| Formula | Space group | Functional | Volume [Å^3/atom] |
|---|---|---|---|
| Cu3RuO4 | P-1, no. 2 | r²SCAN | 12 |
| Na7AgPd4Te7Se | Cm, no. 8 | r²SCAN+rVV10 | 26 |
| PmScSiO5 | P21/c, no. 14 | r²SCAN+rVV10 | 12 |
| Ag2SiO3(O2) | I41/a, no. 88 | r²SCAN | 13 |